(101) face of α-cristobalite (SiO<sub>2</sub>) bearing 4.9 single silanols (≡Si–OH) per square nanometre, reaction O-ZrI3* + NH3 → O-ZrI2(NH2)* + HI (co-reactant's ligand exchange; following O-H* + ZrI4 → O-ZrI3* + HI; the grafted Zr is bonded to one O and one OH of the surface), 1.63 nm² supercell / HSE06-D3(BJ)//r2SCAN+rVV10 / vacuum-referenced LUMO level of the slab after the step and desorption of any gaseous product: -3.10 eV
β-Si<sub>3</sub>N<sub>4</sub>(0001) with respective NH<sub>2</sub> and NH surface densities of 6.0 and 6.0 nm⁻², reaction Ga-N-H* + BCl3 → Ga-N-BCl2* + HCl (next cycle's ligand exchange; following N-H* + GaMe3 → N-GaMe2* + CH4 and then N-GaMe2* + NH3 → N-GaMe(NH2)* + CH4 and then N-GaMe(NH2)* + NH3 → N-Ga(NH2)2* + CH4; the grafted Ga is bonded to one N and one NH2 of the surface), 1.50 nm² supercell / HSE06-D3(BJ)//r2SCAN+rVV10 / vacuum-referenced LUMO level of the slab after the step and desorption of any gaseous product: -1.44 eV
Si<sub>0.5</sub>Ge<sub>0.5</sub>(100) with Si–OH and Ge–H on every dimer, alternating between the two sides of the row, etch step (*GeH)(*Si)2Si(OH) + HF(g) + HF(g) → (*GeH)(*Si)2SiF + HF(g) + H2O(g) (HF replacing OH, with a second HF as the proton's relay), scission of the 1.66 Å bond at the Si center initially coordinated by one O (1.66 Å), two Si (2.35, 2.36 Å) and one Ge (2.47 Å), 1.22 nm² cell / r2SCAN+rVV10 (remark: its k-points omit Γ, so the gap may be too wide; one random arrangement of the alloy) / E<sub>LUMO</sub> − E<sub>vac</sub> of the slab (after the step, any gaseous product desorbed): -3.51 eV
(100) face of germanium in the 2×1 reconstruction, with each dimer passivated by one SH and one H and SH confined to one side of the row, etch step (*Ge)2(*GeH)Ge(SH) + HCl(g) → (*Ge)2(*GeH)GeCl + H2S(g) (HCl replacing SH), at the Ge initially bonded to S at 2.27 Å and to Ge at 2.45, 2.46 and 2.51 Å, breaking its 2.27 Å bond, 1.28 nm² cell / r2SCAN+rVV10 (remark: its k-points omit Γ, so the gap may be too wide) / E<sub>LUMO</sub> − E<sub>vac</sub> of the slab (after the step, any gaseous product desorbed): -4.10 eV
Si(110) with a monolayer of H (one on each outermost Si atom), etch step (*Si)(*SiH)2Si• + NF3(g) → (*Si)(*SiH)2SiF + NF2(g) (the dangling bond taking F from NF3), 1.25 nm² surface cell / r2SCAN+rVV10 (remark: its k-points omit Γ, so the gap may be too wide) / E<sub>LUMO</sub> − E<sub>vac</sub> of the slab (after the step, any gaseous product desorbed): -3.37 eV
hydroxylated monoclinic HfO<sub>2</sub> (-111) with terminal and bridging OH densities of 2.3 and 2.3 nm⁻² respectively, reaction O-H* + O-ZrCl3* → (O)2ZrCl2* + HCl (later ligand exchange; following O-H* + ZrCl4 → O-ZrCl3* + HCl; the grafted Zr is bonded to two O and one OH of the surface), 1.31 nm² supercell / HSE06-D3(BJ)//r2SCAN+rVV10 / vacuum-referenced LUMO level of the slab after the step and desorption of any gaseous product: -3.23 eV
4H-SiC(0001), with one OH on each top Si atom, reaction O-H* + InMe3 → O-InMe2* + CH4 (first ligand exchange), 0.98 nm² supercell / HSE06-D3(BJ)//r2SCAN+rVV10 (remark: on the hexagonally stacked one of this polytype's two terraces) / vacuum-referenced LUMO level of the slab after the step and desorption of any gaseous product: -2.96 eV
hydroxylated Al<sub>2</sub>O<sub>3</sub>(0001) of the α phase, with 15.3 bridging OH groups per nm², reaction O-H* + O-Al(OH)2* → (O)2Al(OH)* + H2O (condensation; following O-H* + AlMe3 → O-AlMe2* + CH4 and then O-AlMe2* + H2O → O-AlMe(OH)* + CH4 and then O-AlMe(OH)* + H2O → O-Al(OH)2* + CH4; the grafted Al is bonded to one O and one OH of the surface), 1.37 nm² supercell / HSE06-D3(BJ)//r2SCAN+rVV10 / vacuum-referenced LUMO level of the slab after the step and desorption of any gaseous product: -0.89 eV